compound; case; method; remark; mean energy of the Sn p level in the conduction band (above the valence band edge) [eV]; bottom of the Sn p level in the conduction band (above the valence band edge) [eV]; top of the Sn p level in the conduction band (above the valence band edge) [eV]; filling of the Sn p level in the conduction band [%]; share on Sn of the Sn p level in the conduction band [%]
ZnO (space group P63mc) doped with 2.6×10²¹ cm⁻³ Sn (6.25% of the Zn sublattice); neutral dopants in a periodic supercell, undoped r2SCAN lattice parameters, without SOC; HSE06 on r2SCAN geometries; not checked against measurements; 5.84; 5.72; 5.89; 0.0; 38